Calculated properties

Within PBEsol, a two-dimensional (2D) nanosheet of BiSb3TeSe5 is found to have a mixing enthalpy ΔH_mix with respect to BiSb3Te6 and BiSb3Se6 in the same 2D structure of 18.72 meV/atom.